- third transition state in the aqueous cleavage of the In-O bond of In(OH)2(H2O)-OSi(OH)3 (a cluster model of a silicate of In) by F⁻, 3 further explicit waters, etchant at 1 mol/L, a path on which the metal first binds the new group; at this point: In-O breaks: B3LYP-D4/C-PCM indium–oxygen separation along the bond to the leaving group 2.657 angstrom